Computed values

Mn5Ge (Cmmm) / r2SCAN / real part ε1 of the complex permittivity for 633 nm light 2.8 / ε2 at 633 nm 17